DFT results

HSE06 gives SiN2 [Pa-3] (+2.4% uniaxial strain along [001], other dimensions held) a theoretical direct gap E<sub>g</sub>,dir of 7.222 eV, an E<sub>strain</sub> of 9.413 meV/atom and a uniaxial normal stress (compression negative) of 17.29 GPa. HSE06 gives MnGeF<sub>4</sub> [C2/c, monoclinic] a theoretical bandgap of 4.35 eV. HSE06 predicts that Sc<sub>2</sub>LuLa<sub>3</sub>O<sub>9</sub> [P3m1, trigonal] (-3% isotropic strain within the (0001) plane) has an average electron effective mass of 1.52 m₀. r2SCAN gives Fe<sub>5</sub>BSi<sub>2</sub> [I4/mcm, tetragonal] an incompressibility of 191 GPa. PBEsol gives Pt<sub>3</sub>Ge [I4/mcm, tetragonal] (remark: doubtful: the average over energy may be far from the value at the Fermi level itself, and can even change the other way) a DOS near E<sub>F</sub> (about ±0.2 eV) of 0.249 states/eV per atom. PET-OMat-S (machine-learned potential) predicts that full-Heusler Fe<sub>2</sub>TiSi has an incompressibility of 230 GPa. MEAM (force field) predicts that Pt8Al [I4/mmm] (-1% uniaxial strain along [001]) has a volume of 14.8 Å3/atom. PBEsol+DMFT gives Cr2TaNbC4 [Imma] (Imma order with 46% unlike pairs) a highest long-lived on-site d-electron moment in the paramagnetic (PM) phase of 1.225 μB, a highest instantaneous on-site magnetic moment of the d electrons of 2.235 μB and a quasiparticle mass enhancement of 2.599.